According to hybrid DFT (HSE06), an Y–vacancy defect pair (Y_Al–V_Al) in theta-alumina (in the lowest form on its migration path) (remark: a rival form or path lies close; not checked against measurements) has a relaxation volume in charge state -3 with the Fermi level at the valence band maximum of 12.0 Å3 and an Ω_rel for q = -3 with E_F at the conduction-band minimum of -9.9 Å3. According to RPBE on rescaled r2SCAN geometries, an added hydrogen atom in amorphous Ti42C17N41 (in one cell, at the highest saddle of the easiest endless path, with nearby atoms C 1.11, Ti 1.81, C 1.85 Å away, without zero-point energy) (remark: not checked against measurements; for H in metallic glasses such barriers are mostly above the measured ones; a learned potential made the glass) has an activation energy for permeation per atom relative to H2 gas of 1.02 eV and an E_a for diffusion of 1.48 eV. According to HSE06 on r2SCAN geometries, an In atom (bonded to 6 O; 2.70 Å from the defect) at interstitial H (charge +1; as a hydroxyl; nearest metals Zn at 2.4 Å, Zn at 2.4 Å, Zn at 2.5 Å, In at 2.7 Å and Zn at 2.7 Å) in amorphous In-Zn oxide (In:Zn = 1:5) (remark: such values missed their lab check, which had only other elements; a learned potential made the glass) has a ¹¹⁵In C_Q of 211 MHz. According to hybrid DFT (HSE06), a N–O defect pair (N_P–O_P) in gallium phosphide (charge 0, spin 1/2, about Cs symmetry, nucleus: P with 4 Ga at 2.35 to 2.43 Å, 2.43 Å from the atom with the most spin, mean of 2 alike) (remark: the isotropic part lacks core polarization) has an eigenvalue of A(³¹P) closest to zero of 123 MHz, a median-magnitude eigenvalue of A(³¹P) of 126 MHz and a largest-magnitude principal value of the ³¹P hyperfine tensor of 186 MHz.